Computed values

Calculations on Mo on Ru's site in Ru2Al3 (I4/mmm) with DFT (r2SCAN) yield a Bader charge of Mo of -1.05 e, a magnetic moment of Mo of 0 μB, a relaxation volume of 5.6 Å³, a shortest Mo-Ru distance of 2.44 Å and a shortest Mo-Al distance of 2.65 Å.
With r²SCAN on r²SCAN+rVV10 geometries, we obtain for a surface Mo atom (bonded to O and 10 Mo, and to O of the adsorbate; 1.1 Å below the adsorbate-free surface's top heavy atom; one of 3 alike) beside reacted Ti(OiPr)4 (split into C9H21O3Ti (on Mo and O) and C3H7O (on Mo)) on Mo(110), with half a layer of O in threefold hollows (2×1) (coverage 0.55 per nm²) (remark: other products may be lower) a Bader charge of Mo (ground state) of 0.62 e, a Bader charge of Mo (with the core hole, counting its charge) of 0.17 e and a range of the initial-state Mo 3d5/2 shifts over the like atoms (highest less lowest) of 0.09 eV.